Computed values

When Nb$_{4}$TiTe$_{8}$ [P6$_{3}$/mmc, No. 194] is calculated with r²SCAN, the density is 7.04 g/cm³, the energy above competing phases is -5 meV/atom, the cohesive energy is 4.36 eV/atom and the states at Fermi level is 0.44 per eV per atom. When V$_{2}$NbC$_{2}$ [R$\bar{3}$m, No. 166] is calculated with r²SCAN, the density is 6.53 g/cm³, the energy above competing phases is 64 meV/atom, the cohesive energy is 6.77 eV/atom and the states at Fermi level is 0.49 per eV per atom. When YBiCo2Se5 [C2] is calculated with r2SCAN+rVV10, the volume is 24.0 Å³ per atom. When Fe$_{4}$Mn$_{3}$CrTi$_{3}$Zr [R3m, No. 160] (u: 5.6, double counting: fixed, bands: pbesol, kelvin: 600) is calculated with PBEsol+DMFT at 600 K with U = 5.6 eV and a fixed double counting, paramagnetic, the paramagnet's gap by DMFT is 0.0 eV, the mass enhancement by DMFT is 1.88, the electronic heat capacity coefficient γ by DMFT, per formula unit is 96.8 mJ/(mol K²), the paramagnet's largest lasting local moment along one axis by DMFT is 0.88 μB and the largest instantaneous local moment along one axis by DMFT is 2.22 μB. When Sc2GaB2 [C2/m] is calculated with r²SCAN, the magnetic moment is 0.00 μB per atom. When MgB2O4 [C2/c] is calculated with derived from r2SCAN and from AFQMC on cohesion (with the RPA's size correction), the cohesive energy per volume by AFQMC is 0.807 eV/Å³. When CsTe$_{3}$I [C2, No. 5] is calculated with r²SCAN, the magnetic moment is 0.00 μB per atom. We ran r2SCAN+rVV10 on Au2SiTe3 [P21/c] (no spin) and found that its formation energy is -0.03 eV per atom.